PBEsol run on Ni substituting for Co at the Σ5 (310)[001] symmetric tilt grain boundary in fluorite CoSi2, one solute atom per 0.89 nm² (remark: not checked against measurements) finished: segregation energy from a substitutional site in bulk CoSi2 (negative if bound) (most stable site) = -0.13 eV
r2SCAN run on Sn-for-Si substitution at the β-Si3N4(0001)/Si-terminated CoSi2(111) CSL interface, substituting for Si 0.7 Å from the interface plane, one solute atom per 0.49 nm², matched at 4:1 surface cells, rotated by 0°, Si3N4 strained by -1.2% and -1.2% (remark: not checked against measurements; an idealized interface, with no sites tried inside the Si3N4; depends on the coverage, as the cell is narrow) finished: segregation energy from a substitutional site in bulk CoSi2 (negative if bound) = -0.19 eV